DFT results

Crystal; Space group; System; Functional; Remark; Result
MgTiAuCu; #216; -; rVV10; without LO-TO splitting; top optical phonon 265 cm⁻¹
MgHfCuZn; #44; -; DFT-HSE06; -; density of states within about 0.4 eV of the Fermi level 0.316 states/eV per atom
ScAuZn₂; #225; -; vdW-DF3-opt1; doubtful: it includes the strain energy of another functional's geometry; energy of formation -0.50 eV per atom
SrCaNb₂B₈; #71; -; DFT-HSE06; -; energy of formation -0.48 eV per atom
NiPt3Cu8; P-3m1; -; DFT-r2SCAN; -; calculated band gap 0.00 eV
Ga₂AlPSb₂; #156; +2% biaxial strain in the (10-10) plane; PET-OMat-S (machine-learned potential); without LO-TO splitting; top optical phonon 318 cm⁻¹
La2TlTe; Cmcm; -; DFT-PBEsol; -; calculated band gap 0.00 eV
Pt₃Ni₂Au; #123; at 7.5 GPa; HISS; -; "density of states within about 0.2 eV of the Fermi level 0.302 states/eV per atom; spin polarisation near the Fermi level -22.52 %; largest spin moment on one atom 1.417 μB"